DFT results

silicon impurity at the Σ5 (310)[001] symmetric tilt boundary in fcc rhodium (substituting for Rh, 1.09 solute atoms per nm²) was studied in PBEsol + Landauer transport (remark: the same calculation in r2SCAN missed its lab check on pure metals' clean boundaries; may not be converged), where its ΔRA relative to the clean boundary equals 0.003 fΩ m², its RA equals 0.546 fΩ m², its ⟨R⟩, average electron reflection probability equals 56.2 % and its Landauer conductance per unit area equals 1.030 ×10¹⁵ S/m². Within ωB97M-V//ωB97X-D3(BJ) (ωB97X-V for some structures), the gas-phase oxidative addition of CH3OH to Ru(C6H6) to form RuH(C6H6)(CH3O) (remark: this method missed its lab check on activation energies) is found to have an enthalpic barrier at 298 K from infinitely separated reactants along the singlet reaction path of 4.0 kJ/mol. A vacancy on the Si sublattice (V_{Si}) in TiSi (Pnma) was studied in PBEsol + dilute-defect thermodynamics (remark: not checked against measurements), where its effective defect formation energy in the stoichiometric compound at low temperature equals 2.35 eV. Within CCSD(T)//ωB97X-D3(BJ), the gas-phase ion-pair formation e⁻ + GaMe(SiMe3) → GaMe⁺ + SiMe3⁻ + e⁻ (remark: not checked against measurements) is found to have a 0 K thermochemical threshold energy of 8.18 eV. Within HSE06-D3(BJ)//r2SCAN+rVV10, the etch step (*O)3Si(CF3) + HF(g) + H2O(g) → (*O)2SiF(CF3) + *OH + H2O(g) (HF breaking the Si-O back bond, with H2O as the proton's relay) on α-cristobalite SiO2(101) with 4.9 single silanols per nm² (1.63 nm² cell) (remark: not checked against measurements) is found to have a coadsorption energy E_coads of both reactant molecules (negative = bound) of -1.32 eV, an E_rxn (non-interacting products minus non-interacting reactants) of 0.96 eV and a ΔE on going from isolated reactants to isolated products at the preferred site among those tested of -0.32 eV. TiCl4 on hydroxylated bixbyite In2O3(111) with 3.4 bridging OH per nm² (coverage 0.56 per nm², intact) was studied in rev-vdW-DF2//r2SCAN+rVV10 (remark: not checked against measurements; a bond of the surface opens), where its ΔE_ads (negative means binding) equals -2.09 eV. HfSi (Pnma) (0.2 at.% excess Si) was studied in RPBE + dilute-defect thermodynamics (remark: the same calculation in r2SCAN missed its lab check on diffusion in compounds), where its apparent activation energy of b-axis diffusion at 300 °C, Hf vacancy mechanism, formation plus migration equals 3.73 eV, its apparent activation energy of b-axis diffusion at 300 °C, Si vacancy mechanism, formation plus migration equals 4.28 eV, its effective activation energy for diffusion along b via the Hf antisite-vacancy pair at 300 °C (formation + migration) equals 11.73 eV, its total effective activation energy along b for diffusion by vacancy pairs (divacancies) at 300 °C, formation plus migration equals 5.14 eV and its effective activation energy for diffusion via Si interstitials along the b axis at 300 °C (formation + migration) equals 4.53 eV. ZrNiH (Cmcm) (r2SCAN structure, axes a < c < b) was studied in PBEsol, where its ρ₀λ product along a (constant mean free path approximation) equals 7.15 ×10⁻¹⁶ Ω m², its ρ₀λ product along b (constant mean free path approximation) equals 29.9 ×10⁻¹⁶ Ω m², its ρ₀λ product along c (constant mean free path approximation) equals 8.75 ×10⁻¹⁶ Ω m² and its resistivity scaling figure of merit ρλ (constant-λ approximation, from orientation-averaged σ) equals 10.4 ×10⁻¹⁶ Ω m². An O atom (bonded to 2 In, 1 Ga and 1 Zn; 3.81 Å from the defect) at an O vacancy holding two H (charge +2; as one H on metal and a hydroxyl; the missing O was bonded to 1 In and 2 Ga; nearest metals Ga at 1.9 Å, Ga at 2.1 Å, In at 2.3 Å, Zn at 2.9 Å and Zn at 3.1 Å) in InGaZnO4 (amorphous) was studied in r2SCAN (remark: not checked against measurements; a learned potential made the glass; includes a lasting rearrangement of the glass; without the cell's charged background, about 0.2 eV higher per unit of positive charge; with the core hole its sign may differ), where its initial-state O 1s binding energy relative to the average for oxygen in the defect-free film equals 0.02 eV and its initial-state O 1s core-level shift (CLS) from the same atom's binding energy in the pristine structure equals 0.01 eV. surface decomposition of SiIOH* to SiOH* + I* on the Si termination of tetragonal-phase MoSi2(112) was studied in harmonic transition-state theory on RPBE//rev-vdW-DF2 (remark: the surface itself rearranges), where its log10 of the reverse reaction rate per site in s⁻¹ at unit coverages and 300 °C equals 8.2. a wurtzite GaN(0001) thin-film capacitor with its top and bottom Al(111) electrodes shorted together (8 cation planes thick, fcc Al strained to fit the film, single domain) was studied in r2SCAN+rVV10 (remark: this method missed its lab check; an electrode reconstructed; an interface reacted; sensitive to the k-mesh; includes any change in the interface's bonding), where its ΔΦ_B for electrons (P away from electrode − P toward electrode) equals -0.18 eV, its change in electron Schottky barrier height on polarization reversal, scaled to a thick film (P away from minus toward the electrode) equals -0.18 eV and its eff. screening length equals -0.006 Å. Within harmonic transition-state theory on r2SCAN+rVV10//rev-vdW-DF2, CH3NH2* dissociation into CH3* and NH2* on Ru(10-15) (remark: the same calculation in rev-vdW-DF2 missed its lab check on barriers) is found to have a log10 of the rate constant of the forward reaction in s⁻¹ at 200 °C of -4.8, a log10 of the rate constant of the forward reaction in s⁻¹ at 300 °C of -1.6, a log10 of the rate constant of the forward reaction in s⁻¹ at 400 °C of 0.6, a log10 of the reverse reaction rate per site in s⁻¹ at unit coverages and 300 °C of -11.9 and a log10 γ at 300 °C, γ = reaction probability per gas-surface collision of -3.4. The H-N pair (H_{i}–N_{O}) in monoclinic ZrO2 (P21/c) (charge +1, spin 1/2, on the O site with 3 Zr at a mean 2.09 Å, about C1 symmetry, nucleus: H with 1 N at 1.03 Å and 2 Zr at 2.38 to 2.45 Å, part of the defect, 1.03 Å from the atom with the most spin) was studied in HSE06 (remark: this charge is never the stable one), where its isotropic hyperfine constant a of the ¹H nucleus equals -44.2 MHz, its ¹H dipolar hyperfine coupling T (A∥ = a_iso + 2T) equals 26.2 MHz, its Voronoi atomic spin population ρ equals 0.044 electrons, its site-projected net spin of s character (PAW sphere) equals -0.011 electrons and its integrated p spin density inside the atomic PAW sphere equals 0.007 electrons. Within scalar-relativistic PBE0, a pair of neutral Sc and Cs atoms in vacuum (lowest electronic state found, relative to the separate atoms) (remark: not checked against measurements) is found to have a two-body interaction energy at 0.6 Å separation of 1073.3 eV, a two-body interaction energy at 0.7 Å separation of 641.3 eV, a two-body interaction energy at 0.8 Å separation of 411.9 eV, a two-body interaction energy at 0.9 Å separation of 277.5 eV, a two-body interaction energy at 1 Å separation of 190.3 eV and a two-body interaction energy at 1.1 Å separation of 129.2 eV. Within ωB97M(2)//PBE0-D3(BJ), the gas-phase reaction Se(vinyl)Cl → SeCl + vinyl (remark: not checked against measurements) is found to have a BDE_298 of 305.4 kJ/mol. Within r2SCAN with HSE06 band edges, a substitutional H atom (H_{C}) in cubic diamond (C) (in the growth that favours it most, with chemical potentials relative to the elements of -0.71 eV for H and 0.12 eV for C) (remark: not checked against measurements) is found to have a formation energy at the VBM for charge state +1 of 5.43 eV, a formation energy at the VBM for charge state 0 of 6.12 eV, a formation energy at the VBM for charge state -1 of 8.65 eV and a formation energy ΔE_f with the Fermi level at the center of the bandgap of 6.00 eV.